Simulation summary

DFT (r2SCAN) predicts that the Si(Hf) defect in ordered Hf0.5Zr0.5O2 in Pc (net spin 1 μB at charge -1 and 0 μB at charge -2) (remark: a lower electronic state was found; the host also self-traps holes; such energies were too low in their lab check) has a photon energy of vertical emission on hole capture at charge -2, if radiative of 3.09 eV.

DFT (r2SCAN) gives the Vac(O)–Vac(O) center in monoclinic HfO2 (on the O site with 4 Hf neighbours at a mean 2.20 Å and the O site with 4 Hf neighbours at a mean 2.20 Å, net spin 0 μB at charge 0 and 1 μB at charge -1, in a metastable form at charge 0) (remark: the host also self-traps holes; such energies were too low in their lab check) a photon energy of vertical emission on hole capture at charge -1, if radiative of 3.35 eV.

hybrid DFT (HSE06) predicts that the Vac(O)–Sn(Ga) center in beta-Ga2O3 in C2/m (on the Ga site with 4 O neighbours at a mean 1.84 Å and the O site with 3 Ga neighbours at a mean 1.91 Å, net spin 1 μB at charge +2 and 0 μB at charge +1, in a metastable form at charge +2) (remark: one charge is never the lowest (negative U); the pair isn't bound at some charges; such energies were too low in their lab check) has a vertical emission energy for radiative capture of an electron by the defect in charge state +2 of 2.04 eV and a Franck-Condon photoionization energy for electron release from charge +1 of 4.02 eV.